{"formula": "wurtzite GaN", "sg": "P63mc", "case": "As on N's site next to interstitial F, charge 0, spin 1/2, about Cs symmetry, nucleus: Ga with 3 N at 1.93 to 1.95 Å, 1 F at 2.15 Å and 1 As at 2.40 Å, 2.4 Å from the atom with the most spin", "xc": "HSE06 hybrid DFT", "remark": "this charge is never the stable one; the isotropic part lacks core polarization", "A_iso(⁶⁹Ga) [MHz]": 33.5, "Ga-69 dipolar hyperfine constant A_dip (A∥ = A_iso + 2A_dip) [MHz]": 22.0}